compound, space group, method, V/N [A^3/atom]
YInSe3, "R3m, #160", r²SCAN+rVV10, 29